First-principles data

Q: What does DFT (PBEsol) give for monoclinic Ni2Cl5F3 (Cm) (cell parameters taken from Pd2Cl5F3)?
A: The magnetic moment per atom is 0.2 μB per atom.

Q: What does WC give for orthorhombic WRh (Pmma)?
A: The formation energy per atom is -0.2 eV atom⁻¹.